First-principles data

## Mo [Im-3m]
r2SCAN+rVV10 results
bulk modulus: 280 GPa
measured: bulk modulus 273 GPa (bcc, 298 K)

## Zr$_5$C$_2$O$_3$ [R-3m, #166]
MACE-MPA-0 (machine-learned potential) results
bulk modulus: 224 GPa

## B$_6$N$_5$P [P-62m, #189]
GFN1-xTB (tight binding) results
bulk modulus: 121 GPa

## Zn4SiS6 [Cc]
SevenNet-l3i5 (machine-learned potential) results
bulk modulus: 46 GPa